Relaxed structures from a DFT study of B on Sn's site in Zn2SnO4 (P4122)

They can include metastable forms and reference structures, such as a clean host or a free molecule. Learned potentials proposed many of the starting structures, and made any amorphous part.

A periodic cell (BO64Sn15Zn32, charge -1), relaxed in r2SCAN with forces of up to 0.22 eV/Å left:
112
Lattice="6.133 6.133 -8.6148 6.133 -6.133 -8.6148 -6.133 6.133 -8.6148" pbc="T T T"
O 6.091 4.586 -23.663
Zn 4.739 6.146 -23.681
O 4.567 3.178 -21.603
O 4.562 6.048 -21.581
Sn 3.07 4.663 -21.5
Zn 6.149 4.769 -21.535
O 7.731 3.216 -21.447
Zn 4.574 7.675 -20.464
O 6.225 4.596 -19.455
Sn 7.587 3.087 -19.371
O 2.97 4.536 -19.434
O 6.22 1.574 -19.348
O 9.084 1.586 -19.302
O 2.926 7.703 -19.297
Sn 1.498 3.063 -19.223
O 2.992 1.395 -19.052
Zn 4.628 4.59 -18.263
B 3.075 0.59 -17.871
O 7.671 0.107 -17.288
Zn 5.986 1.47 -17.279
O 7.754 2.948 -17.326
O 1.387 3.042 -17.256
O 1.557 6.237 -17.281
O 1.584 9.096 -17.325
O 10.776 0.107 -17.174
Sn 9.219 1.451 -17.228
O 4.728 3.029 -17.189
O 4.575 6.246 -17.17
Sn 3.063 7.59 -17.221
Zn 0.187 1.45 -17.133
Zn 7.637 4.556 -16.151
Zn 1.529 4.595 -16.148
O 6.035 1.528 -15.185
O 9.335 1.566 -15.152
Sn 4.575 3.024 -15.203
O 3.211 7.741 -15.156
Zn 4.588 0.087 -15.093
O -0.064 1.558 -15.087
Sn -1.433 3.071 -15.075
Zn -1.399 6.146 -15.063
Zn 4.769 6.13 -15.074
O -0.056 7.707 -15.119
Sn -1.421 9.206 -15.064
O 3.206 -1.562 -14.989
O 9.332 -1.591 -14.972
O 6.03 -1.502 -15.049
O 3.23 1.544 -15.034
O 6.03 4.541 -15.023
O -0.092 4.598 -14.983
O 3.177 4.616 -14.997
Zn 7.627 1.523 -14.05
Zn 1.619 1.575 -14.019
Zn 1.571 7.704 -13.991
O 4.571 -2.917 -13.008
O -1.59 3.193 -13.003
O 4.549 3.232 -13.036
Zn 6.103 4.665 -12.986
O 4.579 6.085 -12.963
Sn 3.078 -1.418 -12.906
Zn 6.136 -1.375 -12.91
O 1.571 -0.055 -12.855
O 4.582 -0.071 -12.929
O 7.714 -0.084 -12.87
O 7.693 3.173 -12.852
Sn 3.074 4.709 -12.932
Zn 0.002 4.773 -12.922
O -1.6 6.071 -12.944
O 1.572 6.089 -12.861
O 1.572 3.232 -12.824
O 7.778 -3.004 -12.724
Zn 4.563 1.593 -11.894
Zn -1.562 7.667 -11.781
O -3.226 4.52 -10.885
O 2.954 -1.566 -10.841
O 6.216 -1.573 -10.841
Zn 1.392 0.024 -10.766
Zn 7.494 -0.008 -10.762
Sn 7.556 3.045 -10.784
Sn 1.446 3.082 -10.771
O 6.166 4.534 -10.819
O 0.07 4.583 -10.824
O 2.933 4.579 -10.842
Zn 1.401 6.154 -10.761
O 6.215 -4.554 -10.693
O 0.06 1.591 -10.71
O 2.934 1.597 -10.676
O 6.175 1.565 -10.72
Zn -1.555 4.486 -9.767
Zn 4.618 -1.56 -9.684
Zn 4.563 4.603 -9.665
O -4.282 6.227 -8.779
O -1.849 6.232 -8.814
O 1.566 0.074 -8.656
O 1.582 2.953 -8.695
O 4.566 0.075 -8.555
Zn 0.009 1.396 -8.608
Sn 3.066 1.446 -8.605
Zn 6.125 1.395 -8.613
O 4.537 -3.18 -8.509
O -1.577 2.949 -8.529
O 4.554 2.942 -8.518
Zn -4.533 4.622 -7.559
Zn 1.538 4.628 -7.538
O -0.05 1.595 -6.504
O 3.208 1.583 -6.533
Sn -1.429 3.091 -6.458
O 3.184 -1.577 -6.379
Zn 1.56 1.563 -5.361
Sn 3.049 -1.462 -4.325
O 1.542 -0.09 -4.274
Zn -1.532 1.573 -3.224
Zn 1.209 -0.005 -2.267

A periodic cell (BO64Sn15Zn32, charge +3), relaxed in r2SCAN with forces of up to 0.32 eV/Å left:
112
Lattice="6.133 6.133 -8.6148 6.133 -6.133 -8.6148 -6.133 6.133 -8.6148" pbc="T T T"
Zn 4.712 6.117 -23.693
O 6.048 4.552 -23.603
O 4.539 3.189 -21.596
O 4.555 6.065 -21.589
O 7.744 3.197 -21.485
Zn 6.103 4.732 -21.492
Zn 4.56 7.683 -20.455
Sn 7.614 3.045 -19.406
O 6.212 4.523 -19.428
O 2.94 4.559 -19.449
O 6.246 1.534 -19.345
O 9.116 1.559 -19.307
Sn 1.524 3.063 -19.309
O 2.901 7.731 -19.319
O 3.066 1.568 -18.978
Zn 4.59 4.572 -18.342
B 3.686 1.522 -17.67
O 4.422 0.308 -17.338
Zn 6.224 1.353 -17.259
O 4.426 2.749 -17.275
O 7.688 2.882 -17.328
O 1.554 6.209 -17.297
Sn 3.082 7.557 -17.268
O 1.565 9.036 -17.317
O 10.772 0.091 -17.18
Sn 9.207 1.41 -17.232
O 1.364 3.058 -17.247
O 4.567 6.172 -17.186
O 2.49 1.401 -16.606
Zn 1.487 4.662 -16.108
Zn 1.543 10.233 -15.826
O 2.93 1.571 -15.33
Zn 4.751 -0.052 -15.156
O 5.972 1.525 -15.2
O -0.119 1.556 -15.153
O 9.285 1.56 -15.156
Sn 4.667 3.078 -15.206
O 3.195 7.734 -15.187
Sn -1.503 3.068 -15.06
O 6.048 4.53 -15.118
Zn -1.4 6.138 -15.069
Zn 4.757 6.129 -15.084
O -0.051 7.713 -15.125
Sn -1.474 9.174 -15.055
O 9.331 -1.584 -14.987
O 3.233 -1.547 -15.021
O 3.186 4.526 -15.047
O -0.106 4.563 -14.982
Zn 7.628 1.538 -14.003
Zn 1.562 7.644 -13.985
Zn 1.31 1.531 -13.854
O 4.563 -0.058 -13.051
O 4.5 3.123 -13.132
O 4.593 -2.94 -13.015
O -1.619 3.203 -12.991
Zn 6.122 4.702 -12.981
O 4.578 6.027 -12.998
O -1.597 6.07 -12.951
Sn 3.091 -1.442 -12.912
Zn 6.132 -1.428 -12.915
Sn 9.187 -1.439 -12.917
O 1.558 -0.1 -12.864
O 7.662 -0.088 -12.875
Sn 3.064 4.647 -12.945
Zn -0.027 4.755 -12.896
O 1.579 6.032 -12.89
O 7.749 -2.984 -12.768
O 1.538 3.191 -12.837
O 7.662 3.21 -12.849
Zn 4.546 1.538 -11.872
Zn -1.495 7.68 -11.849
O 2.95 -1.59 -10.859
O 2.938 4.526 -10.873
O 6.211 -1.611 -10.811
Zn 1.378 -0.019 -10.763
Zn 7.469 0.01 -10.78
Sn 1.417 3.061 -10.759
Sn 7.53 3.067 -10.774
O -3.285 4.631 -10.826
O 0.046 4.577 -10.804
O 6.196 4.598 -10.805
Zn 1.435 6.104 -10.797
O 0.051 1.549 -10.721
O 2.916 1.566 -10.702
O 6.158 1.57 -10.729
O 6.313 -4.619 -10.645
Zn 4.577 -1.549 -9.688
Zn -1.598 4.625 -9.723
Zn 4.572 4.576 -9.681
O 1.576 0.046 -8.689
O 1.57 2.898 -8.699
O 1.592 6.151 -8.681
Zn 6.064 -4.567 -8.612
O 4.577 0.055 -8.555
Zn 0.011 1.356 -8.628
Sn 3.073 1.421 -8.634
Zn 6.115 1.377 -8.62
O 4.502 -3.186 -8.517
O 4.553 2.926 -8.518
O -1.599 2.966 -8.547
Zn 1.573 -1.568 -7.587
Zn 1.575 4.534 -7.552
O 3.2 1.554 -6.552
O -0.054 1.543 -6.533
Sn -1.408 3.042 -6.474
O 3.172 -1.573 -6.376
O -0.066 4.571 -6.444
Zn 1.564 1.559 -5.404
Sn 3.04 -1.442 -4.315
O 1.546 -0.063 -4.285
Zn -1.501 1.521 -3.236
Zn 1.397 0.002 -2.274

A periodic cell (BO64Sn15Zn32, charge +3, atomic moments summing to 1.7 μB), relaxed in r2SCAN with forces of up to 0.28 eV/Å left:
112
Lattice="6.133 6.133 -8.6148 6.133 -6.133 -8.6148 -6.133 6.133 -8.6148" pbc="T T T"
Zn 4.785 6.144 -23.707
O 6.048 4.556 -23.621
O 4.53 3.213 -21.609
O 4.579 6.084 -21.63
Zn 6.128 4.744 -21.521
O 7.712 3.173 -21.422
Zn 4.581 7.677 -20.49
O 2.903 4.617 -19.516
Sn 7.582 3.055 -19.366
O 6.201 4.55 -19.442
O 9.088 1.569 -19.281
O 2.938 7.753 -19.307
O 6.18 1.55 -19.219
O 3.104 1.821 -19.031
Zn 4.587 4.733 -18.424
B 3.183 2.487 -17.797
O 1.933 2.974 -17.368
O 7.679 0.085 -17.264
O 7.739 2.929 -17.304
O 1.549 6.185 -17.31
O 1.57 9.042 -17.327
O 10.78 0.081 -17.184
Sn 9.229 1.419 -17.224
Zn 6.211 1.524 -17.192
O 4.384 2.887 -17.248
O 4.553 6.191 -17.173
Sn 3.048 7.541 -17.228
Zn 7.661 4.584 -16.159
Zn 1.57 4.635 -16.114
Zn 1.545 10.297 -15.87
O 6.006 1.547 -15.237
O 0.025 1.582 -15.226
O 9.363 1.578 -15.163
O 3.185 7.705 -15.155
O 5.949 -1.474 -15.095
O 3.245 1.486 -15.066
Sn 4.569 3.021 -15.081
Sn -1.418 3.072 -15.076
O 6.001 4.488 -15.087
Zn -1.364 6.147 -15.075
Zn 4.751 6.105 -15.074
O -0.052 7.724 -15.12
Sn -1.477 9.184 -15.064
Zn 4.604 0.06 -14.952
O -0.053 4.572 -15.026
O 3.181 4.568 -14.969
O 3.184 -1.634 -14.909
Zn 7.663 1.573 -14.057
Zn 1.617 1.531 -13.982
Zn 1.551 7.657 -13.967
O 4.6 -2.941 -12.964
Sn 9.196 -1.395 -12.972
Zn 6.124 -1.347 -12.954
O -1.578 3.217 -13.011
O 4.562 3.214 -12.99
Zn 6.119 4.704 -12.978
O -1.58 6.084 -12.95
O 4.594 6.066 -12.957
O 7.698 -2.922 -12.864
O 4.558 -0.076 -12.916
O 7.674 -0.042 -12.912
O 7.685 3.217 -12.871
Sn 3.073 4.706 -12.886
Zn 0.009 4.763 -12.926
Sn 3.069 -1.464 -12.843
O 1.564 -0.091 -12.847
O 1.576 3.213 -12.824
O 1.565 6.071 -12.818
Zn 4.545 1.574 -11.83
Zn -1.493 7.705 -11.838
Zn 4.573 7.666 -11.834
O -3.251 4.6 -10.894
Sn 7.537 -3.006 -10.838
O 2.92 -1.588 -10.805
O 6.165 -1.562 -10.805
Zn 1.368 0.011 -10.763
Zn 7.488 0.024 -10.8
Sn 1.443 3.049 -10.762
Sn 7.54 3.052 -10.798
O 0.053 4.562 -10.81
O 2.924 4.557 -10.819
O 6.229 4.604 -10.77
O 0.032 1.579 -10.706
O 2.914 1.566 -10.677
O 6.179 1.568 -10.722
Zn 1.389 6.118 -10.73
O 6.329 -4.614 -10.593
Zn -1.587 4.199 -9.947
Zn 4.548 -1.525 -9.656
Zn 4.58 4.558 -9.668
O 1.547 0.062 -8.665
O 1.555 2.928 -8.689
Zn 6.123 -4.62 -8.607
Zn -0.002 1.377 -8.61
Sn 3.048 1.432 -8.609
Zn 6.112 1.375 -8.619
O -3.723 5.867 -8.551
O -2.459 5.856 -8.591
O 4.599 -3.201 -8.537
O 4.56 0.076 -8.545
O -1.61 2.912 -8.515
O 4.547 2.921 -8.517
Zn 1.509 4.582 -7.545
O -0.076 1.56 -6.518
O 3.195 1.56 -6.537
O 3.206 -1.578 -6.407
Sn -1.443 3.044 -6.429
O 3.182 4.56 -6.406
Zn 1.552 1.561 -5.424
Sn 3.055 -1.43 -4.369
O 1.559 -0.044 -4.272
Zn 1.396 -0.017 -2.268

A periodic cell (BO64Sn15Zn32, atomic moments summing to 0.9 μB), relaxed in r2SCAN with forces of up to 0.13 eV/Å left:
112
Lattice="6.133 6.133 -8.6148 6.133 -6.133 -8.6148 -6.133 6.133 -8.6148" pbc="T T T"
O 6.093 4.589 -23.668
Zn 4.739 6.141 -23.684
O 4.567 3.183 -21.606
O 4.562 6.051 -21.587
Sn 3.069 4.667 -21.511
Zn 6.144 4.768 -21.537
O 7.726 3.218 -21.45
Zn 4.572 7.673 -20.464
Sn 7.592 3.087 -19.377
O 2.975 4.525 -19.438
O 6.22 4.591 -19.445
O 6.213 1.58 -19.335
O 9.08 1.585 -19.302
O 2.921 7.692 -19.3
Sn 1.503 3.057 -19.23
O 3.002 1.394 -19.059
Zn 4.622 4.592 -18.277
B 3.078 0.583 -17.884
O 7.658 0.113 -17.285
Zn 6.001 1.444 -17.293
O 7.732 2.946 -17.323
O 1.425 3.023 -17.252
O 1.555 6.228 -17.283
O 1.587 9.088 -17.331
O 10.772 0.112 -17.18
Zn 0.162 1.462 -17.157
Sn 9.214 1.452 -17.23
O 4.687 2.998 -17.181
O 4.575 6.227 -17.166
Sn 3.062 7.577 -17.224
Zn 1.511 4.599 -16.153
Zn 7.665 4.572 -16.159
O 6.013 1.523 -15.213
O 9.33 1.564 -15.156
Sn 4.597 3.054 -15.164
O 3.211 7.737 -15.157
O 6.022 -1.493 -15.058
Zn 4.606 0.05 -15.106
O -0.05 1.558 -15.11
Sn -1.437 3.069 -15.075
Zn -1.398 6.15 -15.064
Zn 4.771 6.138 -15.072
O -0.058 7.709 -15.123
Sn -1.423 9.211 -15.069
O 3.206 -1.552 -14.995
O 9.329 -1.586 -14.979
O 3.243 1.53 -15.032
O 6.04 4.539 -15.041
O -0.093 4.592 -14.985
O 3.175 4.591 -15.001
Zn 7.632 1.517 -14.051
Zn 1.596 1.567 -14.013
Zn 1.564 7.704 -13.999
O 4.571 -2.918 -13.01
O 4.578 -0.06 -12.955
O -1.589 3.19 -13.007
O 4.548 3.218 -13.04
Zn 6.107 4.666 -12.984
O 4.581 6.079 -12.97
Sn 3.078 -1.423 -12.909
Zn 6.131 -1.396 -12.899
O 1.572 -0.053 -12.861
O 7.701 -0.089 -12.878
O 7.684 3.169 -12.864
Sn 3.07 4.714 -12.93
Zn -0.001 4.772 -12.923
O -1.601 6.07 -12.949
O 1.57 6.091 -12.863
O 1.58 3.224 -12.832
O 7.767 -2.999 -12.73
Zn 4.565 1.584 -11.871
Zn -1.557 7.668 -11.799
O -3.224 4.513 -10.886
O 2.954 -1.564 -10.845
O 6.218 -1.58 -10.833
Zn 1.391 0.024 -10.766
Zn 7.495 -0.013 -10.762
Sn 7.556 3.041 -10.789
Sn 1.443 3.078 -10.771
O 6.163 4.53 -10.827
O 0.072 4.582 -10.829
O 2.929 4.581 -10.846
Zn 1.402 6.152 -10.769
O 6.214 -4.556 -10.686
O 0.058 1.586 -10.714
O 2.931 1.595 -10.68
O 6.178 1.558 -10.721
Zn -1.553 4.474 -9.772
Zn 4.616 -1.551 -9.681
Zn 4.563 4.599 -9.669
O -4.278 6.231 -8.784
O -1.843 6.232 -8.815
O 1.566 0.076 -8.661
O 1.58 2.952 -8.698
O 4.564 0.076 -8.554
Zn 0.006 1.393 -8.613
Sn 3.066 1.45 -8.606
Zn 6.124 1.394 -8.613
O 4.54 -3.183 -8.513
O -1.578 2.938 -8.53
O 4.555 2.944 -8.523
Zn -4.538 4.613 -7.57
Zn 1.541 4.615 -7.544
O -0.047 1.595 -6.505
O 3.208 1.585 -6.535
Sn -1.43 3.086 -6.461
O 3.186 -1.579 -6.379
Zn 1.565 1.559 -5.367
Sn 3.049 -1.462 -4.324
O 1.536 -0.092 -4.273
Zn -1.535 1.57 -3.227
Zn 1.203 -0.013 -2.264

A periodic cell (BO64Sn15Zn32, charge +2, atomic moments summing to 0.9 μB), relaxed in r2SCAN with forces of up to 0.44 eV/Å left:
112
Lattice="6.133 6.133 -8.6148 6.133 -6.133 -8.6148 -6.133 6.133 -8.6148" pbc="T T T"
Zn 4.719 6.129 -23.687
O 6.045 4.556 -23.608
O 4.539 3.189 -21.595
O 4.555 6.062 -21.586
O 7.741 3.199 -21.484
Zn 6.104 4.734 -21.491
Zn 4.56 7.682 -20.458
O 6.249 1.542 -19.355
Sn 7.613 3.046 -19.405
O 6.206 4.524 -19.421
O 2.942 4.559 -19.448
O 9.118 1.561 -19.309
Sn 1.505 3.079 -19.303
O 2.9 7.736 -19.323
O 3.039 1.543 -18.959
Zn 4.579 4.548 -18.327
B 3.653 1.478 -17.634
O 4.458 0.285 -17.352
Zn 6.219 1.344 -17.256
O 4.403 2.729 -17.268
O 7.697 2.886 -17.332
O 1.297 3.105 -17.278
O 1.555 6.216 -17.302
Sn 3.081 7.552 -17.27
O 1.57 9.045 -17.324
O 10.786 0.102 -17.177
Sn 9.217 1.418 -17.234
O 4.566 6.166 -17.192
O 2.496 1.331 -16.592
Zn 7.693 4.556 -16.197
Zn 1.486 4.659 -16.109
Zn 1.538 10.24 -15.835
O 2.987 1.498 -15.293
Zn 4.742 -0.047 -15.18
O 5.99 1.532 -15.194
O 9.294 1.568 -15.157
Sn 4.646 3.05 -15.206
O 3.196 7.724 -15.19
O -0.111 1.566 -15.138
Sn -1.492 3.079 -15.057
O 6.031 4.516 -15.122
Zn -1.4 6.146 -15.066
Zn 4.754 6.116 -15.093
O -0.052 7.721 -15.123
Sn -1.474 9.179 -15.057
O 3.222 -1.571 -15.019
O 9.329 -1.585 -14.981
O 3.179 4.514 -15.04
O -0.114 4.58 -14.969
Zn 7.629 1.545 -14.011
Zn 1.565 7.649 -13.986
Zn 1.366 1.531 -13.885
O 4.556 -0.053 -13.058
O 4.505 3.13 -13.124
O 4.586 -2.948 -13.02
O -1.62 3.205 -12.988
Zn 6.121 4.699 -12.987
O 4.58 6.029 -13
Sn 3.094 -1.442 -12.917
Zn 6.129 -1.407 -12.923
Sn 9.183 -1.44 -12.91
O 1.558 -0.102 -12.865
O 7.672 -0.078 -12.88
O 7.663 3.214 -12.852
Sn 3.064 4.651 -12.948
Zn -0.026 4.766 -12.895
O 1.582 6.038 -12.886
O -1.605 6.082 -12.941
O 7.758 -2.991 -12.767
O 1.548 3.189 -12.836
Zn 4.55 1.537 -11.878
Zn -1.516 7.685 -11.821
O 2.952 -1.588 -10.862
O 2.94 4.529 -10.874
O 6.197 -1.59 -10.845
Zn 1.379 -0.022 -10.764
Zn 7.465 0.011 -10.781
Sn 1.417 3.059 -10.763
Sn 7.53 3.076 -10.778
O -3.278 4.627 -10.826
O 0.052 4.575 -10.806
O 6.2 4.611 -10.8
Zn 1.431 6.109 -10.792
O 6.3 -4.614 -10.658
O 0.053 1.547 -10.725
O 2.919 1.565 -10.704
O 6.158 1.581 -10.732
Zn 4.594 -1.55 -9.691
Zn -1.591 4.628 -9.714
Zn 4.572 4.589 -9.679
O 1.574 0.044 -8.686
O 1.574 2.903 -8.703
O 1.607 6.154 -8.681
Zn 6.092 -4.554 -8.598
O 4.572 0.057 -8.556
Zn 0.008 1.35 -8.632
Sn 3.07 1.423 -8.636
Zn 6.117 1.373 -8.62
O 4.502 -3.177 -8.513
O 4.548 2.935 -8.52
O -1.598 2.957 -8.55
Zn 1.574 4.536 -7.552
O 3.198 1.558 -6.553
O -0.055 1.539 -6.535
Sn -1.41 3.04 -6.476
O -0.069 4.566 -6.451
O 3.165 -1.571 -6.373
Zn 1.561 1.561 -5.402
Sn 3.042 -1.44 -4.311
O 1.543 -0.064 -4.287
Zn -1.498 1.523 -3.237
Zn 1.407 0.019 -2.268

A periodic cell (BO64Sn15Zn32, charge +1), relaxed in r2SCAN with forces of up to 0.27 eV/Å left:
112
Lattice="6.133 6.133 -8.6148 6.133 -6.133 -8.6148 -6.133 6.133 -8.6148" pbc="T T T"
Zn 4.769 6.13 -23.68
O 4.569 3.194 -21.616
O 4.575 6.061 -21.613
Zn 6.135 4.738 -21.519
O 7.706 3.209 -21.398
Zn 4.574 7.675 -20.472
O 2.97 4.611 -19.53
O 6.185 4.561 -19.386
O 6.165 1.582 -19.254
O 9.079 1.57 -19.287
Sn 1.626 3.051 -19.27
Sn 7.572 3.068 -19.329
O 2.928 7.723 -19.308
O 3.005 1.382 -19.11
Zn 4.555 4.757 -18.356
B 3.078 0.593 -17.913
O 1.861 0.13 -17.404
O 7.692 0.039 -17.282
Zn 6.04 1.198 -17.268
O 7.717 2.899 -17.292
O 1.569 6.276 -17.283
O 1.588 9.134 -17.344
O 10.741 0.041 -17.178
Zn 0.101 1.242 -17.182
Sn 9.21 1.413 -17.229
O 3.786 3.244 -17.205
O 2.291 3.256 -17.221
O 4.556 6.28 -17.156
Sn 3.06 7.647 -17.22
Zn 7.641 4.544 -16.163
Zn 1.58 4.784 -16.04
O 5.952 1.585 -15.32
O -0.003 1.566 -15.196
O 9.339 1.552 -15.165
O 5.938 4.483 -15.151
Sn 4.466 3.03 -15.128
Sn -1.418 3.054 -15.1
Zn -1.379 6.14 -15.077
Zn 4.744 6.155 -15.054
O -0.036 7.697 -15.118
O 3.206 7.764 -15.143
Sn -1.404 9.196 -15.076
O -0.029 10.715 -15.055
O 6.02 -1.482 -15.031
Zn 4.581 0.068 -15.001
O 3.205 1.505 -14.978
O -0.062 4.572 -15.032
O 3.201 -1.559 -14.939
O 3.176 4.678 -14.899
Zn 7.595 1.534 -14.1
Zn 1.583 1.558 -13.96
Zn 1.575 7.717 -13.971
O 4.586 -2.91 -12.961
Sn 9.191 -1.433 -12.965
O -1.565 3.183 -13.036
O 4.549 3.229 -13.013
Zn 6.111 4.649 -13.047
O -1.579 6.05 -12.977
Sn 3.062 -1.43 -12.857
O 4.59 -0.095 -12.877
O 7.671 -0.074 -12.919
O 7.676 3.174 -12.899
Zn 0.018 4.748 -12.928
Sn 3.094 4.742 -12.851
O 4.622 6.101 -12.911
Zn 6.133 -1.415 -12.848
O 1.545 -0.075 -12.812
O 1.576 3.242 -12.809
O 1.567 6.103 -12.829
O 7.773 -2.996 -12.747
Zn 4.552 1.585 -11.855
Zn -1.516 7.657 -11.851
O -3.228 4.528 -10.92
O 2.938 -1.588 -10.797
Zn 7.518 0.009 -10.776
Sn 1.43 3.062 -10.754
Sn 7.55 3.052 -10.811
O 6.168 4.545 -10.836
O 0.066 4.58 -10.816
O 2.923 4.56 -10.805
Zn 1.39 6.142 -10.765
O 6.308 -1.635 -10.696
Zn 1.36 0.007 -10.734
O 0.04 1.576 -10.7
O 2.919 1.579 -10.671
O 6.188 1.556 -10.729
O 6.301 -4.514 -10.569
Zn -1.569 4.466 -9.787
Zn 4.608 -1.576 -9.665
Zn 4.571 4.536 -9.673
O -1.847 6.255 -8.849
O 1.569 2.92 -8.681
O 1.552 0.061 -8.64
O 4.573 0.057 -8.557
Zn 0.008 1.407 -8.585
Sn 3.063 1.421 -8.604
Zn 6.119 1.402 -8.629
O 4.599 -3.243 -8.535
O 4.566 2.905 -8.525
O -1.58 2.979 -8.506
Zn -4.511 4.616 -7.54
Zn 1.528 4.562 -7.523
O -0.064 1.593 -6.486
O 3.221 1.574 -6.536
O 3.197 -1.6 -6.414
Sn -1.427 3.102 -6.429
O 3.207 4.531 -6.396
Zn 1.573 1.56 -5.393
Sn 3.061 -1.475 -4.361
O 1.537 -0.109 -4.324
Zn -1.51 1.595 -3.176
Zn 1.224 -0.022 -2.325

A periodic cell (BO64Sn15Zn32, charge +1), relaxed in r2SCAN with forces of up to 0.43 eV/Å left:
112
Lattice="6.133 6.133 -8.6148 6.133 -6.133 -8.6148 -6.133 6.133 -8.6148" pbc="T T T"
Zn 4.73 6.147 -23.682
O 6.043 4.563 -23.608
O 4.542 3.181 -21.585
O 4.56 6.056 -21.583
O 7.738 3.198 -21.477
Zn 6.107 4.731 -21.488
Zn 4.564 7.679 -20.462
O 2.941 4.571 -19.452
O 6.257 1.541 -19.362
Sn 7.616 3.044 -19.399
O 6.204 4.518 -19.409
O 9.12 1.557 -19.307
Sn 1.459 3.118 -19.272
O 2.902 7.748 -19.329
O 3.007 1.502 -18.949
Zn 4.565 4.51 -18.316
B 3.594 1.399 -17.595
O 4.525 0.259 -17.389
Zn 6.221 1.345 -17.251
O 4.355 2.694 -17.261
O 7.701 2.879 -17.329
O 1.159 3.249 -17.338
O 1.547 6.259 -17.311
Sn 3.082 7.564 -17.276
O 1.578 9.075 -17.323
O 10.83 0.122 -17.169
Sn 9.249 1.423 -17.233
Zn 0.071 1.623 -17.162
O 4.558 6.16 -17.206
O 2.491 1.173 -16.599
Zn 7.673 4.543 -16.187
Zn 1.467 4.676 -16.129
Zn 1.541 10.304 -15.858
O 3.049 1.385 -15.258
Zn 4.7 -0.049 -15.214
O 5.993 1.529 -15.192
O 9.304 1.572 -15.152
Sn 4.587 3.008 -15.215
O 3.197 7.706 -15.194
O -0.106 1.582 -15.109
Sn -1.483 3.09 -15.057
O 5.996 4.484 -15.137
Zn 4.744 6.095 -15.11
Zn -1.401 6.153 -15.058
O -0.051 7.726 -15.117
O 9.329 -1.586 -14.977
O 3.157 4.517 -15.036
Sn -1.472 9.183 -15.046
O -0.121 4.602 -14.94
Zn 7.625 1.554 -14.027
Zn 1.569 7.653 -13.982
Zn 1.439 1.523 -13.934
O 4.545 -0.048 -13.062
O 4.502 3.129 -13.121
O 4.576 -2.961 -13.026
Zn 6.128 -1.374 -12.96
O -1.624 3.207 -12.983
Zn 6.117 4.689 -13.005
O 4.579 6.024 -13.007
Sn 3.097 -1.447 -12.912
Sn 9.185 -1.444 -12.902
O 1.559 -0.105 -12.861
O 7.69 -0.062 -12.891
O 7.659 3.22 -12.852
Sn 3.064 4.649 -12.948
Zn -0.025 4.773 -12.886
O 1.587 6.042 -12.877
O -1.612 6.088 -12.93
O 7.761 -2.989 -12.76
O 1.563 3.177 -12.837
Zn 4.553 1.535 -11.884
Zn -1.546 7.675 -11.776
O 2.956 -1.593 -10.854
O 6.163 -1.533 -10.933
O 2.956 4.525 -10.867
Zn 1.383 -0.03 -10.764
Zn 7.453 0.026 -10.787
Sn 1.433 3.05 -10.77
Sn 7.534 3.091 -10.776
O -3.266 4.621 -10.834
O 0.067 4.564 -10.811
O 6.212 4.63 -10.8
Zn 1.436 6.107 -10.781
O 6.279 -4.604 -10.673
O 0.059 1.544 -10.725
O 2.926 1.557 -10.697
O 6.155 1.605 -10.733
Zn 4.638 -1.553 -9.693
Zn -1.578 4.627 -9.714
Zn 4.593 4.605 -9.665
O 1.575 0.04 -8.679
O 1.578 2.902 -8.705
O 1.636 6.156 -8.679
O 4.578 0.064 -8.554
Zn 0.006 1.342 -8.636
Sn 3.071 1.42 -8.63
Zn 6.114 1.397 -8.62
O -1.587 2.949 -8.551
O 4.484 -3.16 -8.503
O 4.548 2.94 -8.51
Zn 1.574 4.54 -7.551
O -0.054 1.529 -6.538
O 3.198 1.56 -6.548
Sn -1.414 3.026 -6.473
O -0.077 4.563 -6.459
O 3.158 -1.567 -6.372
O -2.913 4.527 -6.394
Zn 1.557 1.568 -5.39
Sn 3.041 -1.437 -4.313
O 1.537 -0.068 -4.295
Zn -1.491 1.516 -3.234
Zn 1.421 0.054 -2.268
